Relaxed structures from a DFT study of interstitial Cu at the perfect screw dislocation in GaAs (F-43m)

They can include metastable forms and reference structures, such as a clean host or a free molecule. Learned potentials proposed many of the starting structures, and made any amorphous part.

The defect in the dipole's cell (As288CuGa288, charge +1), relaxed in r2SCAN:
577
Lattice="21.2493 -19.6576 2.0034 20.655 19.6576 -2.0062 0 0 16.0337" pbc="T T T"
Ga 30.103 10.239 -0.966
As 13.835 9.357 -0.771
Ga 13.835 6.899 -0.685
As 27.769 9.48 -0.742
Ga 16.149 10.185 -0.607
Ga 23.119 10.266 -0.56
As 16.147 12.642 -0.585
Ga 25.429 13.563 -0.594
As 18.508 6.123 -0.499
As 25.455 6.19 -0.536
Ga 20.815 6.967 -0.476
As 20.808 9.421 -0.527
As 23.114 12.721 -0.508
Ga 18.458 13.479 -0.485
Ga 25.464 3.739 -0.363
As 23.165 2.888 -0.291
Ga 18.535 3.671 -0.347
As 18.436 15.934 -0.349
Ga 20.738 16.786 -0.308
As 20.654 19.235 -0.054
As 27.77 -0.395 0.037
Ga 16.43 0.377 -0.036
Ga 23.192 0.439 -0.017
Ga 40.715 0.401 -0.003
Ga 5.795 0.482 0.111
As 25.685 -3.669 0.413
Ga 14.124 -2.957 0.388
As 5.69 2.92 0.385
Ga 35.985 3.622 0.431
Ga 27.99 -2.819 0.504
Ga 29.944 0.572 0.508
As 33.681 2.757 0.629
Ga 8.005 3.691 0.623
As 11.855 -3.884 0.697
As 8.009 6.156 0.738
As 30.407 -6.951 0.846
Ga 11.812 -6.298 0.775
Ga 31.281 6.966 0.909
As 10.336 9.393 0.983
As 31.29 9.42 0.986
As 9.459 -6.966 1.122
Ga 10.329 6.932 1.066
Ga 32.727 -6.174 1.188
As 28.934 6.273 1.242
Ga 12.671 10.154 1.203
As 32.724 -3.707 1.266
As 12.728 2.781 1.334
Ga 28.946 3.853 1.336
Ga 26.605 10.301 1.3
As 15.016 6.088 1.366
As 17.322 9.379 1.415
As 24.29 9.464 1.431
As 26.613 12.756 1.366
Ga 14.989 13.437 1.416
Ga 7.045 -2.768 1.526
Ga 15.029 3.631 1.522
As 21.982 6.161 1.541
Ga 17.327 6.923 1.477
Ga 24.289 7.011 1.47
Ga 19.633 10.219 1.474
As 19.626 12.673 1.513
Ga 21.935 13.517 1.518
As 4.743 -3.637 1.579
Ga 35.044 -2.936 1.567
As 26.662 2.911 1.622
As 10.718 -0.57 1.664
As 19.704 2.851 1.699
Ga 22 3.707 1.69
As 21.904 15.969 1.667
As 34.981 -0.488 1.924
Ga 12.95 0.367 1.924
As 17.496 -0.455 2.041
As 24.329 -0.398 2.029
Ga 2.281 0.438 1.992
Ga 19.782 0.406 1.998
Ga 26.592 0.444 1.974
Ga 37.277 0.377 2
As 6.966 -0.334 2.091
As 20.007 -16.808 2.283
Ga 22.312 -15.956 2.303
As 22.189 -3.696 2.305
Ga 17.568 -2.906 2.287
Ga 24.486 -2.841 2.349
As 22.284 -13.502 2.444
As 19.919 -6.99 2.45
As 15.269 -3.754 2.411
As 37.189 2.818 2.374
Ga 4.536 3.727 2.406
Ga 17.631 -12.74 2.491
Ga 24.596 -12.666 2.52
As 17.62 -10.284 2.545
Ga 19.934 -9.446 2.496
Ga 15.28 -6.206 2.544
Ga 22.228 -6.149 2.456
As 15.315 -13.576 2.591
As 24.592 -10.208 2.552
As 26.908 -6.91 2.614
As 29.261 -3.625 2.623
Ga 10.615 -2.915 2.616
Ga 26.905 -9.368 2.686
As 9.177 3.008 2.725
Ga 32.483 3.676 2.749
Ga 12.967 -9.474 2.76
As 12.969 -7.027 2.776
Ga 29.237 -6.102 2.788
As 32.48 6.13 2.841
Ga 29.973 0.672 3.013
Ga 30.11 10.259 3.043
Ga 9.081 0.604 3.071
As 11.523 6.1 3.138
As 33.931 -7.057 3.181
Ga 8.289 -6.095 3.191
Ga 11.525 3.635 3.234
Ga 31.581 -2.937 3.299
As 30.132 3.073 3.312
Ga 13.845 6.898 3.333
Ga 27.76 7.053 3.281
As 13.842 9.352 3.252
As 27.775 9.496 3.277
As 8.316 -3.627 3.363
Ga 16.155 10.179 3.406
Ga 23.114 10.261 3.449
As 16.156 12.634 3.431
Ga 25.424 13.554 3.413
As 36.238 -3.766 3.546
As 18.498 6.115 3.51
As 25.459 6.202 3.468
Ga 20.806 6.963 3.532
As 20.802 9.418 3.482
As 23.11 12.715 3.5
Ga 18.465 13.477 3.527
Ga 3.55 -2.833 3.642
As 16.214 2.812 3.594
Ga 25.472 3.749 3.59
Ga 38.537 -2.911 3.681
As 23.177 2.895 3.714
Ga 18.521 3.661 3.663
As 18.445 15.931 3.667
Ga 20.744 16.788 3.708
As 38.493 -0.458 3.939
As 3.393 -0.395 3.977
As 20.955 -0.423 4.026
As 27.894 -0.323 3.978
Ga 16.262 0.374 3.983
Ga 23.225 0.448 4.003
Ga 33.955 0.375 4.022
Ga 40.777 0.403 3.996
As 20.672 19.237 3.979
As 13.937 -0.483 4.079
Ga 5.66 0.438 4.067
As 31.717 -0.575 4.223
As 23.481 -16.773 4.284
Ga 18.841 -15.994 4.322
As 18.736 -3.727 4.306
Ga 21.033 -2.873 4.28
Ga 18.762 -6.18 4.448
As 25.691 -3.643 4.407
Ga 14.08 -2.927 4.397
As 5.712 2.904 4.394
Ga 36.02 3.643 4.443
As 18.807 -13.539 4.472
As 25.761 -13.477 4.53
Ga 21.119 -12.697 4.458
As 21.106 -10.241 4.502
Ga 23.42 -9.403 4.54
As 16.454 -7.019 4.534
As 23.409 -6.944 4.484
Ga 27.992 -2.773 4.468
Ga 14.155 -12.75 4.64
Ga 16.462 -9.472 4.567
Ga 25.724 -6.105 4.573
As 33.715 2.789 4.613
Ga 28.075 -12.661 4.703
As 14.149 -10.302 4.714
As 28.075 -10.208 4.71
As 11.746 -3.661 4.684
Ga 7.999 3.828 4.683
As 30.411 -6.978 4.848
Ga 11.761 -6.144 4.776
As 7.987 6.248 4.76
Ga 30.402 -9.435 4.935
Ga 31.288 6.967 4.908
As 10.338 9.402 4.992
As 31.29 9.42 4.991
As 9.451 -6.938 5.139
Ga 10.332 6.945 5.071
Ga 32.768 -6.317 5.168
As 32.818 -3.896 5.218
Ga 12.674 10.147 5.23
Ga 28.915 3.821 5.325
As 28.945 6.252 5.253
Ga 26.598 10.296 5.314
As 12.72 2.732 5.376
As 15.01 6.071 5.385
As 17.321 9.373 5.43
As 24.285 9.459 5.441
As 26.598 12.746 5.383
Ga 14.992 13.429 5.43
Ga 7.062 -2.809 5.502
Ga 15.026 3.608 5.547
As 21.979 6.162 5.548
Ga 17.323 6.915 5.49
Ga 24.285 7.006 5.475
Ga 19.634 10.217 5.486
As 19.631 12.673 5.527
Ga 21.941 13.521 5.529
As 4.747 -3.652 5.584
Ga 35.089 -2.969 5.56
As 26.637 2.948 5.62
Ga 9.043 0.553 5.676
As 19.704 2.853 5.702
Ga 22 3.711 5.689
As 21.916 15.975 5.679
As 35.165 -0.513 5.907
Ga 26.693 0.506 5.917
As 17.5 -0.46 5.988
As 6.833 -0.389 6.024
As 24.418 -0.383 6.033
Ga 2.303 0.439 6.042
Ga 19.78 0.405 5.974
Ga 37.41 0.377 5.997
Ga 12.85 0.328 6.142
As 20.017 -16.808 6.29
Ga 22.318 -15.96 6.309
As 22.209 -3.682 6.319
Ga 17.563 -2.907 6.282
As 15.264 -3.759 6.393
Ga 24.512 -2.832 6.359
As 37.211 2.809 6.38
Ga 4.536 3.726 6.389
As 22.289 -13.505 6.452
Ga 17.641 -12.728 6.502
Ga 24.6 -12.667 6.53
Ga 19.941 -9.437 6.508
As 19.928 -6.981 6.463
Ga 15.28 -6.211 6.539
Ga 22.239 -6.14 6.466
As 15.326 -13.561 6.607
As 17.627 -10.274 6.559
As 24.587 -10.213 6.559
As 26.897 -6.939 6.614
As 29.214 -3.676 6.591
Ga 12.966 -9.472 6.734
Ga 26.906 -9.398 6.686
As 12.962 -7.021 6.724
As 9.171 2.866 6.658
Ga 32.519 3.662 6.727
Ga 29.22 -6.142 6.784
Ga 10.611 -3.015 6.83
As 31.747 -0.645 6.755
As 32.468 6.118 6.845
Ga 31.559 -3.083 7.102
As 10.697 -0.591 7.091
As 11.506 6.1 7.143
Ga 30.103 10.242 7.052
As 33.936 -7.069 7.215
Ga 8.266 -6.104 7.213
Ga 11.479 3.638 7.211
As 30.14 3.017 7.291
Ga 13.836 6.891 7.346
Ga 27.759 7.036 7.289
As 13.838 9.345 7.272
As 27.771 9.478 7.285
As 8.272 -3.649 7.405
Ga 16.152 10.176 7.419
As 16.152 12.631 7.447
Ga 25.428 13.562 7.43
Ga 29.857 0.652 7.461
As 18.507 6.125 7.521
As 25.454 6.2 7.478
Ga 20.814 6.969 7.543
As 20.807 9.423 7.494
Ga 23.119 10.266 7.46
As 23.114 12.721 7.514
Ga 18.462 13.474 7.539
As 36.241 -3.774 7.567
Ga 3.564 -2.824 7.65
As 16.24 2.815 7.612
Ga 25.454 3.752 7.612
Ga 38.539 -2.917 7.696
As 23.165 2.891 7.719
Ga 18.535 3.674 7.672
As 18.442 15.927 7.682
Ga 20.742 16.785 7.717
Ga 33.875 0.349 7.846
As 38.509 -0.468 7.975
As 3.494 -0.382 8.005
As 20.939 -0.419 8.023
Ga 16.426 0.38 7.985
Ga 23.231 0.444 7.992
Ga 40.776 0.403 8.018
As 20.666 19.233 7.985
As 14.187 -0.506 8.066
As 27.807 -0.405 8.052
Ga 5.796 0.482 8.13
As 23.481 -16.769 8.297
Ga 18.855 -15.989 8.333
As 18.727 -3.72 8.311
Ga 21.028 -2.869 8.285
As 25.702 -3.657 8.418
Ga 14.123 -2.955 8.406
As 5.691 2.921 8.404
Ga 35.998 3.605 8.44
As 18.814 -13.537 8.481
As 25.765 -13.477 8.542
Ga 21.124 -12.696 8.465
As 21.11 -10.242 8.51
Ga 23.423 -9.405 8.55
As 16.442 -7.013 8.543
As 23.411 -6.948 8.493
Ga 18.754 -6.176 8.456
Ga 28.032 -2.867 8.518
Ga 16.452 -9.469 8.577
Ga 25.726 -6.12 8.579
As 33.674 2.738 8.61
Ga 8.006 3.693 8.641
Ga 14.146 -12.739 8.65
Ga 28.071 -12.641 8.747
As 14.129 -10.28 8.722
As 28.073 -10.193 8.735
As 11.854 -3.883 8.715
Ga 11.812 -6.297 8.794
As 8.01 6.159 8.755
Ga 30.405 -9.429 8.946
As 30.403 -6.967 8.854
Ga 31.287 6.952 8.924
As 10.333 9.4 9.002
As 31.287 9.408 9.001
As 9.459 -6.964 9.141
Ga 10.329 6.938 9.084
Ga 32.74 -6.233 9.154
As 32.748 -3.785 9.179
Ga 12.66 10.181 9.23
As 28.948 6.218 9.254
Ga 26.608 10.291 9.326
As 12.727 2.783 9.354
Ga 28.901 3.785 9.36
As 15.015 6.091 9.395
As 17.321 9.379 9.442
As 26.614 12.748 9.388
Ga 14.976 13.449 9.433
Ga 7.043 -2.767 9.547
Ga 15.028 3.633 9.546
Ga 17.327 6.924 9.5
Ga 24.288 7.008 9.49
As 24.291 9.461 9.451
Ga 19.633 10.219 9.496
As 19.624 12.673 9.539
Ga 21.933 13.516 9.54
As 4.742 -3.637 9.603
Ga 35.053 -2.951 9.55
As 26.621 2.932 9.632
As 21.983 6.16 9.558
As 10.714 -0.57 9.682
As 19.706 2.85 9.714
Ga 22.002 3.707 9.705
As 21.901 15.968 9.693
As 35.025 -0.495 9.855
Ga 12.947 0.368 9.943
As 24.386 -0.4 10.04
Ga 2.289 0.438 10.021
Ga 19.79 0.404 10.01
Ga 37.318 0.365 9.979
Ga 26.642 0.503 9.996
As 17.501 -0.456 10.055
As 6.964 -0.332 10.113
As 20.02 -16.808 10.304
Ga 22.32 -15.953 10.323
As 22.206 -3.69 10.322
Ga 17.57 -2.907 10.303
As 15.269 -3.755 10.428
Ga 24.513 -2.85 10.37
As 37.184 2.802 10.39
Ga 4.538 3.73 10.426
As 22.287 -13.501 10.463
Ga 17.631 -12.745 10.508
Ga 24.597 -12.667 10.538
Ga 19.935 -9.446 10.513
As 19.924 -6.989 10.466
Ga 22.235 -6.147 10.473
As 15.311 -13.589 10.606
As 17.62 -10.287 10.562
As 24.589 -10.21 10.57
As 26.899 -6.921 10.629
Ga 15.279 -6.209 10.561
As 29.229 -3.662 10.633
Ga 10.613 -2.915 10.634
Ga 26.901 -9.376 10.701
As 31.732 -0.493 10.694
As 9.178 3.012 10.743
Ga 12.965 -9.481 10.778
As 12.968 -7.032 10.793
Ga 29.227 -6.131 10.801
Ga 32.478 3.638 10.764
As 32.463 6.099 10.857
Ga 31.55 -2.92 11.103
Ga 9.08 0.607 11.089
Ga 30.109 10.245 11.061
As 33.909 -7.02 11.207
Ga 8.288 -6.098 11.211
As 11.522 6.108 11.157
As 30.109 3.017 11.34
Ga 11.525 3.64 11.252
Ga 27.775 7.004 11.311
As 13.83 9.38 11.277
As 27.781 9.459 11.293
As 8.316 -3.629 11.382
Ga 13.838 6.918 11.355
Ga 16.149 10.193 11.425
Ga 25.424 13.554 11.43
As 18.5 6.113 11.528
As 25.459 6.195 11.489
As 20.804 9.415 11.5
Ga 23.115 10.258 11.468
As 16.14 12.65 11.453
As 23.111 12.712 11.518
Ga 18.453 13.484 11.547
As 36.209 -3.754 11.565
As 16.216 2.808 11.61
Ga 25.459 3.749 11.644
Ga 20.808 6.961 11.551
Ga 38.515 -2.91 11.699
Ga 3.547 -2.832 11.665
Ga 29.876 0.653 11.677
As 23.171 2.886 11.73
Ga 18.524 3.658 11.68
As 18.424 15.938 11.689
Ga 20.727 16.789 11.727
Ga 33.86 0.4 11.889
As 38.458 -0.461 11.966
As 3.393 -0.394 12.006
As 20.965 -0.428 12.031
Ga 16.262 0.37 11.996
Ga 23.24 0.438 12.015
Ga 40.751 0.399 12.022
As 20.647 19.237 12.005
As 13.937 -0.485 12.094
As 27.773 -0.394 12.076
Ga 5.66 0.439 12.092
As 23.485 -16.772 12.305
Ga 18.836 -15.998 12.339
As 18.737 -3.732 12.32
Ga 21.036 -2.878 12.296
As 25.694 -3.658 12.439
Ga 14.079 -2.93 12.412
As 5.714 2.907 12.413
As 18.803 -13.544 12.49
As 25.764 -13.474 12.549
Ga 21.116 -12.7 12.476
As 21.103 -10.244 12.52
As 16.451 -7.028 12.55
As 23.405 -6.95 12.503
Ga 18.76 -6.186 12.464
Ga 28.017 -2.85 12.544
Ga 35.986 3.62 12.458
Ga 16.455 -9.482 12.583
Ga 23.417 -9.408 12.558
Ga 25.72 -6.119 12.597
Ga 14.143 -12.771 12.657
Ga 28.077 -12.654 12.721
As 14.141 -10.319 12.73
As 28.077 -10.2 12.728
As 11.745 -3.666 12.7
As 33.67 2.77 12.65
Ga 8.001 3.833 12.701
Ga 11.759 -6.15 12.794
As 7.989 6.256 12.778
As 30.403 -6.956 12.868
Ga 31.278 6.939 12.939
Ga 30.404 -9.418 12.954
Cu 31.719 -0.395 13.025
As 10.336 9.419 13.009
As 31.285 9.399 13.008
Ga 10.334 6.958 13.089
As 9.45 -6.95 13.156
Ga 32.729 -6.182 13.163
As 32.72 -3.725 13.197
Ga 12.655 10.217 13.24
As 28.949 6.185 13.29
Ga 26.6 10.289 13.322
As 12.721 2.732 13.391
As 15.011 6.072 13.396
As 17.32 9.376 13.443
As 26.6 12.74 13.393
Ga 14.968 13.465 13.444
Ga 7.063 -2.809 13.52
Ga 28.92 3.736 13.457
Ga 17.323 6.918 13.505
Ga 24.287 7.001 13.501
As 24.287 9.454 13.457
Ga 19.633 10.218 13.501
As 19.628 12.675 13.54
Ga 21.939 13.521 13.543
As 4.748 -3.653 13.601
Ga 35.033 -2.924 13.562
Ga 15.027 3.608 13.56
As 21.981 6.156 13.564
Ga 9.046 0.555 13.694
As 19.705 2.848 13.718
As 26.617 2.923 13.659
Ga 22.003 3.704 13.714
As 21.913 15.976 13.691
As 34.986 -0.48 13.903
As 17.501 -0.465 13.998
As 6.837 -0.389 14.042
Ga 19.781 0.4 13.981
Ga 37.282 0.365 13.991
Ga 26.643 0.492 14.037
As 24.377 -0.395 14.066
Ga 2.285 0.439 14.064
Ga 12.853 0.327 14.157
As 20.007 -16.812 14.309
Ga 22.311 -15.962 14.326
As 22.2 -3.692 14.337
Ga 17.56 -2.913 14.295
As 15.262 -3.765 14.407
Ga 24.502 -2.843 14.387
As 37.179 2.803 14.399
Ga 4.533 3.727 14.406
As 22.287 -13.507 14.469
Ga 17.627 -12.74 14.519
Ga 24.599 -12.667 14.547
Ga 19.933 -9.445 14.525
As 19.921 -6.989 14.48
Ga 22.232 -6.148 14.486
As 15.311 -13.579 14.625
As 17.619 -10.284 14.576
As 24.588 -10.212 14.578
As 26.9 -6.933 14.639
Ga 15.276 -6.218 14.555
Ga 26.907 -9.393 14.706
As 12.959 -7.032 14.74
As 29.235 -3.654 14.657
As 9.173 2.868 14.674
Ga 12.96 -9.485 14.752
Ga 29.221 -6.119 14.812
Ga 10.612 -3.017 14.846
Ga 32.406 3.626 14.832
As 32.456 6.094 14.876
As 10.699 -0.592 15.106
As 33.893 -6.975 15.228
Ga 8.267 -6.108 15.228
Ga 31.567 -2.945 15.207
Ga 11.481 3.639 15.225
As 11.507 6.102 15.156
As 31.654 -0.531 15.292
Ga 27.757 7.039 15.3
As 8.274 -3.652 15.419
As 30.101 2.854 15.41
As 36.196 -3.737 15.577
As 16.241 2.811 15.624
Ga 38.503 -2.903 15.712
Ga 3.562 -2.823 15.663
As 38.421 -0.454 15.985
As 3.491 -0.381 16.017
As 20.91 -0.424 16.04
Ga 33.806 0.337 15.993
As 14.19 -0.508 16.08
As 23.477 -16.769 16.314
Ga 18.83 -15.999 16.347
As 18.717 -3.726 16.327
Ga 21.017 -2.874 16.301
As 18.804 -13.545 16.496
Ga 21.115 -12.703 16.48
As 21.104 -10.248 16.527
As 23.404 -6.956 16.512
Ga 18.748 -6.181 16.473
As 25.765 -13.475 16.559
Ga 16.445 -9.476 16.593
Ga 23.417 -9.411 16.567
As 16.437 -7.019 16.56
Ga 25.717 -6.123 16.602
Ga 14.129 -12.754 16.671
As 14.122 -10.29 16.739
Ga 28.072 -12.637 16.765
As 28.076 -10.187 16.755
Ga 30.407 -9.416 16.969
